{"formula": "Cu substituting for Ni at the coincidence interface of Si-terminated NiSi2(111) with N-terminated TiN(111)", "case": "one solute atom per 0.88 nm², matched at 7:12 surface cells, rotated by 10.9°, TiN strained by -2.8% and -2.8%", "xc": "r²SCAN", "remark": "not checked against measurements; an idealized interface, with no sites tried inside the TiN", "segregation energy from a substitutional site in bulk NiSi2 (negative if bound) (most stable site) [eV]": -0.99}